Computed values

Task: estimate the r2SCAN meta-GGA result for a Ga atom (bonded to 4 O; 3.42 Å from the defect) at interstitial H (charge -1; as H on metal; nearest metals Ga at 1.6 Å, Ga at 2.1 Å, In at 3.1 Å, Ga at 3.3 Å and Ga at 3.4 Å) in amorphous InGaZnO_x (In/Ga/Zn molar ratio 1/4/1) (remark: such values missed their lab check; a learned potential made the glass; usually not the lowest form at this charge; includes a lasting rearrangement of the glass; the sign means little, as η is near 1).
Answer: ⁷¹Ga quadrupole coupling C_Q (eQV_zz/h) -19.1 MHz and η_Q 0.97

Q: What does HSE06 on r2SCAN geometries give for a Ga atom (bonded to 4 O; 3.88 Å from the defect) at an O vacancy holding one H (charge +1; as H on metal; the missing O was bonded to 2 Ga and 1 Zn; nearest metals Ga at 1.7 Å, Zn at 2.0 Å, Ga at 2.5 Å, Ga at 2.8 Å and Ga at 3.2 Å) in amorphous Ga-Zn oxide (Ga:Zn = 5:1) (remark: such values missed their lab check; a learned potential made the glass)?
A: The ⁷¹Ga quadrupole coupling C_Q (eQV_zz/h) is -22.5 MHz.

Task: estimate the r2SCAN meta-GGA result for a Ga atom (bonded to 5 O; 3.92 Å from the defect) at interstitial H (charge -1; as a hydroxyl; nearest metals Ga at 2.5 Å, Ga at 2.5 Å, Ga at 2.6 Å, Ga at 3.0 Å and Ga at 3.1 Å) in gallium zinc oxide (amorphous, 2 Ga per 1 Zn) (remark: such values missed their lab check; a learned potential made the glass; metals trap two of the electrons; includes a lasting rearrangement of the glass).
Answer: ⁷¹Ga quadrupole coupling C_Q (eQV_zz/h) 10.9 MHz and η_Q 0.51

Task: estimate the LAK on r2SCAN geometries result for a Ga atom (bonded to 4 O; 3.34 Å from the defect) at interstitial H (charge +1; as a hydroxyl; nearest metals Ga at 2.4 Å, Ga at 2.4 Å, Ga at 2.8 Å, Ga at 3.0 Å and Ga at 3.3 Å) in amorphous Ga2O3 (remark: such values missed their lab check; a learned potential made the glass).
Answer: ⁷¹Ga quadrupole coupling C_Q (eQV_zz/h) 10.4 MHz

Q: What does r2SCAN meta-GGA give for a Ga atom (bonded to 4 O; 3.25 Å from the defect) at an O vacancy (charge 0; the missing O was bonded to 1 Ga and 3 Zn; nearest metals Zn at 1.6 Å, Ga at 1.6 Å, Zn at 1.8 Å, Ga at 3.0 Å and Zn at 3.0 Å) in amorphous Ga-Zn oxide (Ga:Zn = 1:1) (remark: such values missed their lab check; a learned potential made the glass)?
A: The ⁷¹Ga quadrupole coupling C_Q (eQV_zz/h) is 11.1 MHz and the η_Q is 0.85.

Task: estimate the HSE06 on r2SCAN geometries result for a Ga atom (bonded to 5 O; 3.60 Å from the defect) at interstitial H (charge -1; as H on metal; nearest metals Ga at 1.6 Å, In at 2.0 Å, In at 3.3 Å, Ga at 3.4 Å and Ga at 3.5 Å) in indium gallium oxide (amorphous, 1 In per 5 Ga) (remark: such values missed their lab check; a learned potential made the glass; usually not the lowest form at this charge; the sign means little, as η is near 1).
Answer: ⁷¹Ga quadrupole coupling C_Q (eQV_zz/h) -22.0 MHz

Task: estimate the r2SCAN meta-GGA result for a Ga atom (bonded to 4 O; 3.72 Å from the defect) at an O vacancy holding one H (charge +1; as H on metal; the missing O was bonded to 2 Ga and 1 Zn; nearest metals Ga at 1.7 Å, Zn at 2.2 Å, Ga at 2.2 Å, Zn at 2.8 Å and Ga at 3.2 Å) in amorphous InGaZnO_x (In/Ga/Zn molar ratio 2/3/1) (remark: such values missed their lab check; a learned potential made the glass; includes a lasting rearrangement of the glass).
Answer: ⁷¹Ga quadrupole coupling C_Q (eQV_zz/h) -16.0 MHz and η_Q 0.18

Q: What does r2SCAN meta-GGA give for a Ga atom (bonded to 4 O; to 5 O without the defect; 1.86 Å from the defect) at an O vacancy (charge 0; the missing O was bonded to 1 In and 2 Ga; nearest metals Ga at 1.6 Å, In at 1.7 Å, Ga at 1.9 Å, Ga at 3.0 Å and Ga at 3.4 Å) in indium gallium oxide (amorphous, 1 In per 2 Ga) (remark: such values missed their lab check; a learned potential made the glass)?
A: The ⁷¹Ga quadrupole coupling C_Q (eQV_zz/h) is -15.7 MHz and the η_Q is 0.80.